DFT results

Q: What does LDA give for the (11-20) facet of Ti<sub>2</sub>In (P6<sub>3</sub>/mmc, no. 194) (9.4 Å film)?
A: The work function is 4.56 eV.

Task: estimate the r²SCAN+SOC result for the (010) facet of Ba<sub>3</sub>Ag<sub>2</sub>Sn<sub>2</sub> (C2/m, no. 12) (7.4 Å film).
Answer: work function 2.88 eV

Task: estimate the r²SCAN+D3(BJ)-ATM result for the (010) surface of CuGe2P3 (Cc) (11.3 Å film).
Answer: work function 4.78 eV

Q: What does r²SCAN+SOC give for the (100) facet of UBC (uranium borocarbide) (Cmcm, no. 63) (9.0 Å film)?
A: The work function is 3.47 eV.

Q: What does rev-vdW-DF2 give for the (11-20) facet of LaAg<sub>2</sub>Zn (R-3m, no. 166) (4.6 Å film)?
A: The work function is 3.86 eV.

Q: What does r²SCAN give for the (100) facet of SrPdAl<sub>3</sub> (I4mm, no. 107) (13.0 Å film)?
A: The work function is 3.81 eV.

Task: estimate the SCAN+rVV10 result for the (100) facet of Pt<sub>8</sub>Sb (I4/mmm, no. 139) (8.4 Å film).
Answer: work function 5.34 eV

Q: What does vdW-DF3-opt2 give for the (001) surface of Ni4CuSe8 (F-43m) (9.9 Å film)?
A: The work function is 5.39 eV.

Task: estimate the r²SCAN+SOC result for the (100) facet of Ti<sub>2</sub>Bi (I4/mmm, no. 139) (6.1 Å film).
Answer: work function 4.04 eV

Task: estimate the r²SCAN result for the (10-10) surface of Co5Al (P-62m) (11.2 Å film).
Answer: work function 4.49 eV

Task: estimate the N12 result for the (100) facet of MnCoNi<sub>2</sub> (I4/mmm, no. 139) (6.9 Å film).
Answer: work function 4.27 eV

Q: What does GGA-PBEsol give for the (11-20) facet of YNi<sub>4</sub>GaAl<sub>2</sub> (R-3m, no. 166) (8.0 Å film)?
A: The work function is 4.39 eV.

Task: estimate the GGA-PBEsol result for the (100) surface of Ni2Si (P4/nmm) (15.3 Å film).
Answer: work function 4.81 eV
When Ni2Si (Pnma) is measured, the work function is 4.79 eV (polycrystal).

Task: estimate the AM05 result for a (100) film of WAgCu (about 11 Å thick).
Answer: work function 4.13 eV

Task: estimate the r²SCAN+D3(BJ)-ATM result for the (110) facet of IrRh<sub>4</sub> (I4/m, no. 87) (8.5 Å film).
Answer: work function 4.61 eV

Task: estimate the r²SCAN+D3(BJ) result for a two-dimensional crystal of Ni<sub>5</sub>SiSe<sub>2</sub> (I4/mmm, no. 139) (2 layers).
Answer: work function 4.75 eV